First-principles data

formula & space group & case & functional & remark & result \\
\hline
isolated Na adatom on the bare TiN(100) surface & - & - & rev-vdW-DF2 & the same calculation in r2SCAN+rVV10 missed its lab check on barriers; the program warned about an electronic state & hopping barrier along the easiest diffusion direction 0.093 eV \\
4H-SiC & P63mc & S on C's site next to vanadium (V, which isn't a vacancy) on Si's site, 4H polytype, charge 0, Cs but nearly C3v symmetry & RPBE at r²SCAN's lattice & - & mean S–Si distance (defect S to 3 Si neighbours) 2.178 Å \\
hydroxylated monoclinic HfO2(-111) surface (2.3 terminal OH/nm², 2.3 bridging OH/nm²) & - & N atom (in C6H17HfN3; bonded to 2 C and Hf, and to Hf of the surface; N-C 1.38 to 1.47 Å, N-Hf 2.25 Å, N-surface Hf 2.39 Å) of the adsorbed product of the step O-Hf(NMe2)3* + O → O-Hf(NMe2)2(NMeCH2)* + OH (earlier: Hf(NMe2)4 binds at O-H and loses NMe2 as HNMe2), surface coverage 0.76 nm⁻² & PBEsol ΔSCF on r²SCAN+rVV10 geometries & not checked against measurements; the product may have lower forms & N 1s binding energy shift relative to N bonded to 2 C and one Hf in gas-phase TDMAH 0.64 eV \\
short-circuited asymmetric capacitor of tetragonal PbTiO3 (001) (P4mm) on SrRuO3(001) with SrO termination, topped by Ag(001) & - & thickness 17 cation planes, TiO2 ending, SrRuO3 (cubic perovskite) and Ag (fcc) strained to fit the film, abrupt monodomain, downward polarization reached by spontaneous reversal of an initially upward one & r²SCAN+rVV10 & not checked against measurements; the top electrode is strained by up to 5.0%; carriers spilled into the film in r2SCAN+rVV10, so barriers and fields reflect a pinned band edge, not the interface & zero-field polarization P_z of the local structure in the middle of the film 67.7 μC cm⁻² \\